Simulation summary

| Compound | Case | Theory | Remark | ε$_{∞}$ along a | Relative permittivity at optical frequencies for E ∥ b | ε$_{∞}$ along c |
|---|---|---|---|---|---|---|
| perovskite BaZrO3 with 1 Mg for Zr and 1 O vacancy in 8 formula units | lowest arrangement found, stress-free, space group Cm, pseudocubic axes a ≤ b ≤ c | DFT (PBEsol) | the same calculation in PBEsol on the r2SCAN+rVV10 structure missed its lab check | 4.76 | 4.76 | 4.77 |
| (Y, W) co-doped anatase TiO$_{2}$ (2 Y_Ti + 1 W_Ti in 16 f.u.) | most stable configuration found, fully relaxed cell, P1 symmetry, ideal anatase axes with a ≤ b | PBEsol on r²SCAN+rVV10 geometries | this method missed its lab check | 6.20 | 6.00 | 5.55 |
| NaCl-type SrO–BaO superlattice with (111) orientation | (m, n) = (2, 2) cation planes, stress σ = 0, SG R$\bar{3}$m, pc axes a ≤ b ≤ c | DFT (PBEsol) | the same calculation in PBEsol on the r2SCAN+rVV10 structure missed its lab check | 4.12 | 4.12 | 4.12 |
| (Ta, Li) co-doped rutile TiO$_{2}$ with 3 Ta and 1 Li on Ti sites in 16 formula units | most stable of the configurations tested, unstressed, monoclinic Cm, axes as in ideal rutile with a ≤ b | PBEsol on r²SCAN+rVV10 geometries | this method missed its lab check; the rutile cell can't hold a distortion that may lower it | 6.71 | 6.71 | 7.84 |
| La/Li-substituted BaTiO$_{3}$ in the perovskite structure (1 Ba-site La and 1 Ba-site Li per 8 f.u.) | lowest-energy config. found, stress = 0, SG P4mm, pseudocubic a ≤ b ≤ c | PBEsol on r²SCAN+rVV10 geometries | this method missed its lab check | 6.30 | 6.30 | 5.57 |
| rock-salt CaO supercell with 2 of its 16 Ca atoms replaced by Mg | one quasi-random cell, stress-free, space group Fmmm, pseudocubic axes a ≤ b ≤ c | DFT-LDA | the same calculation in PBEsol on the r2SCAN+rVV10 structure missed its lab check | 3.83 | 3.84 | 3.84 |
| Ruddlesden-Popper Ba4Hf3O10 | (001) film at 0% biaxial strain, space group I4/mmm, the ideal Ruddlesden-Popper cell's axes a ≤ b | DFT (PBEsol) | the same calculation in PBEsol on the r2SCAN+rVV10 structure missed its lab check; its symmetry isn't settled | 4.58 | 4.58 | 4.62 |
| rutile-type TiO$_{2}$ with 1 S substituted for O per 16 formula units | stress-free, space group Fmm2, the ideal rutile cell's axes a ≤ b | DFT-LDA | the same calculation in PBEsol on the r2SCAN+rVV10 structure missed its lab check; the rutile cell can't hold a distortion that may lower it | 7.63 | 7.63 | 9.45 |
| perovskite SrTiO3 with 1 Ca for Sr and 1 Zr for Ti in 8 formula units | one quasi-random cell, stress-free, space group P1, pseudocubic axes a ≤ b ≤ c | DFT-LDA | the same calculation in PBEsol on the r2SCAN+rVV10 structure missed its lab check | 5.92 | 5.99 | 5.87 |
| anatase TiO$_{2}$ with boron replacing 3 of the titanium atoms and 1 boron interstitial in every 16 formula units | most stable configuration found, fully relaxed cell, P1 symmetry, ideal anatase axes with a ≤ b | DFT-LDA | the same calculation in PBEsol on the r2SCAN+rVV10 structure missed its lab check | 5.77 | 5.43 | 5.58 |
| RP-phase Sr$_{4}$Ti$_{3}$O$_{10}$ co-doped with 1 La at the Sr site and 1 Sc at the Ti site per 2 f.u. | lowest-energy arrangement found, stress-free, space group P1, axes of the ideal Ruddlesden-Popper cell with a ≤ b | PBEsol on r²SCAN+rVV10 geometries | this method missed its lab check; the Ruddlesden-Popper cell can't hold tilts that may lower it | 5.44 | 5.50 | 5.28 |
| (001)-oriented SrZrO$_{3}$/BaZrO$_{3}$ perovskite superlattice | period of 1 + 1 cation planes, relaxed to zero stress, P21/m symmetry, axes a$_{pc}$ ≤ b$_{pc}$ | PBEsol on r²SCAN+rVV10 geometries | this method missed its lab check; its symmetry isn't settled | 4.79 | 4.84 | 4.80 |
| Pb-substituted perovskite BaTiO$_{3}$ (2 Pb on Ba sites per 8 formula units) | stress-free SQS, one configuration, sp. gr. Cm, pseudocubic c ≥ b ≥ a | DFT (PBEsol) | the same calculation in PBEsol on the r2SCAN+rVV10 structure missed its lab check | 6.49 | 6.49 | 6.07 |
| perovskite BaZrO3 with 2 Gd for Ba and 1 Ba vacancy in 8 formula units | lowest arrangement found, stress-free, space group Pmm2, pseudocubic axes a ≤ b ≤ c | PBEsol on r²SCAN+rVV10 geometries | this method missed its lab check | 4.79 | 4.89 | 4.88 |
| (001)-oriented CaTiO$_{3}$/CaHfO$_{3}$ perovskite superlattice | stress-free P21 phase, 1 cation planes alternating with 1, pseudocubic frame with a ≤ b | PBEsol on r²SCAN+rVV10 geometries | this method missed its lab check | 5.07 | 5.11 | 5.16 |
| rock-salt SrO supercell with 4 of its 16 Sr atoms replaced by Mg | single SQS, zero stress, space group P1, pseudocubic axes with a ≤ b ≤ c | DFT (PBEsol) | the same calculation in PBEsol on the r2SCAN+rVV10 structure missed its lab check | 3.82 | 3.82 | 3.83 |
| perovskite (BaTiO$_{3}$)_8 containing 1 Ba-site Ca and 1 Ti-site Zr | one special quasirandom structure relaxed to zero stress, space group R3m, pseudocubic a ≤ b ≤ c | PBEsol on r²SCAN+rVV10 geometries | this method missed its lab check | 5.69 | 5.69 | 5.69 |
| Ruddlesden-Popper Sr5Ti4O13 with 4 Ba for Sr in 2 formula units | lowest arrangement found, stress-free, space group Fmm2, the ideal Ruddlesden-Popper cell's axes a ≤ b | PBEsol on r²SCAN+rVV10 geometries | this method missed its lab check | 5.88 | 5.88 | 5.74 |
| rock-salt CaO supercell with 4 of its 16 Ca atoms replaced by Ba | single SQS, zero stress, space group P1, pseudocubic axes with a ≤ b ≤ c | PBEsol on r²SCAN+rVV10 geometries | this method missed its lab check | 4.13 | 4.04 | 4.04 |
| anatase TiO2 with 1 Y for Ti and 1 Sb for Ti in 16 formula units | lowest arrangement found, stress-free, space group C2, the ideal anatase cell's axes a ≤ b | DFT (PBEsol) | the same calculation in PBEsol on the r2SCAN+rVV10 structure missed its lab check | 6.30 | 6.30 | 5.80 |
| superlattice built from repeated rutile TiO$_{2}$/GeO$_{2}$ (101) bilayers | 1 cation planes alternating with 3, zero external stress, symmetry P21/c, a, b, c directions of undistorted rutile | PBEsol on r²SCAN+rVV10 geometries | this method missed its lab check | 5.10 | 5.12 | 5.51 |
| 16-formula-unit anatase TiO$_{2}$ cell containing 1 substitutional Gd_Ti and 1 interstitial H_i | minimum-energy configuration among those sampled, fully optimized, Pm symmetry, axes as in undistorted anatase, ordered a ≤ b | PBEsol on r²SCAN+rVV10 geometries | this method missed its lab check | 6.38 | 6.47 | 5.94 |
| (Zn, Sb) co-doped rutile TiO$_{2}$ with 4 Zn and 8 Sb on Ti sites in 12 formula units | lowest-energy config. found, stress = 0, SG P42/mnm, ideal rutile axes a ≤ b | DFT (PBEsol) | the same calculation in PBEsol on the r2SCAN+rVV10 structure missed its lab check; the gap is narrow, which makes responses unsure | 4.77 | 4.77 | 5.08 |
| La/Li-substituted CaTiO$_{3}$ in the perovskite structure (1 Ca-site La and 1 Ca-site Li per 8 f.u.) | most stable configuration found, stress-free, Pm symmetry, pseudocubic setting (a ≤ b ≤ c) | DFT-LDA | the same calculation in PBEsol on the r2SCAN+rVV10 structure missed its lab check | 6.24 | 6.26 | 6.06 |